HSE06 hybrid DFT gives Np4PuS10 in I4/m a calculated smallest direct gap of 1.42 eV. r2SCAN meta-GGA gives WPd6Zn in P4/mmm a shortest Pd–Pd bond length of 2.71 Å, a shortest W–Pd distance of 2.71 Å and a shortest Pd–Zn distance of 2.75 Å. r2SCAN meta-GGA predicts that CrAsS in P213 has a chromium site moment of 2.86 μB, an arsenic site moment of -0.11 μB and a sulfur site moment of -0.05 μB. r2SCAN meta-GGA predicts that Ti2RhIrAs2 in Pm has a shortest Rh–As distance of 2.53 Å, a shortest Ir–As distance of 2.54 Å and a shortest Ti–Rh distance of 2.54 Å.